{"compound": "Co3Ni", "space_group": "Pmmn", "method": "MACE-MPA-0 (machine-learned potential)", "VRH shear modulus G [GPa]": 102.5, "aggregate Young's modulus Y (VRH) [GPa]": 265.0, "ν (Hill average)": 0.292, "longitudinal wave velocity of the polycrystalline aggregate [km/s]": 6.246, "polycrystalline transverse sound velocity [km/s]": 3.383, "θD^el [K]": 506.7}
{"compound": "SnHf2MoS8", "space_group": "C2/m", "system": "neutral Hf vacancy, 24-atom cell", "method": "r2SCAN meta-GGA", "average DOS within approximately ±0.4 eV of the Fermi level [states/eV per atom]": 0.294}